Calculated properties

InBi (indium monobismuthide) (space group No. 10), ordering with P2/m symmetry, 42% of pairs unlike
functional: HSE06
remark: doubtful: it includes the strain energy of another functional's geometry
energy relative to the P2/m order with 50% unlike pairs: 10.55 meV/atom